First-principles data

PBE+D3(BJ) gives Sn2SSe3 (space group C2/m) (-1% biaxial strain in the (100) plane) (remark: doubtful) an effective mass of electrons of 0.30 mₑ.

DFT (PBE) predicts that CaPbHf2O6 (space group P4/mmm) has an effective mass of electrons of 0.60 mₑ.

DFT (PBEsol) gives orthorhombic Ba3Pb2O7 (space group #69) (cell parameters taken from Ba3Ti2O7) an effective mass of electrons of 0.34 mₑ.

DFT (PBE) gives tetragonal GeSc2Te4 (space group #119) (remark: doubtful: the gap is so narrow that the bands may be inverted) an effective mass of electrons of 0.41 mₑ.

PBE+rVV10L predicts that InGa3Se4 (space group P3m1) has an effective mass of electrons of 0.10 mₑ.

DFT (PBE) predicts that tetragonal LuGaO3 (space group #140) has an effective mass of electrons of 0.33 mₑ.

rVV10 gives rhombohedral SnBiSbS4 (space group #160) an effective mass of electrons of 0.23 mₑ.

DFT (PBEsol) gives chalcopyrite CuAlSe2 (space group I-42d) an effective mass of electrons of 0.11 mₑ.

DFT (PBEsol) predicts that a 2D slab of BiScSTe2 has an effective mass of electrons of 0.14 mₑ.

DFT (PBEsol) predicts that CoMgAl4O8 (space group F-43m) has an effective mass of electrons of 2.86 mₑ.

TPSS gives CsAu3O2 (space group P-3m1) (-2.25% biaxial strain in the (10-10) plane) (remark: doubtful) an effective mass of electrons of 1.80 mₑ.

DFT (PBEsol) predicts that rhombohedral ScBi2InO6 (space group #148) has an effective mass of electrons of 0.54 mₑ.

DFT-LDA gives BaHgO2 (space group R-3m) an effective mass of electrons of 0.54 mₑ.

DFT (PBE) gives SrCaSn2O6 (space group P4/mmm) an effective mass of electrons of 0.19 mₑ.

r2SCAN+D3(BJ) gives alpha-BeCl2 (uniaxially strained by +3% along [001]) an effective mass of electrons of 0.63 mₑ.

r2SCAN meta-GGA predicts that HgZn2S3 (space group P3m1) (+0.5% biaxial strain in the (0001) plane) has an effective mass of electrons of 0.15 mₑ.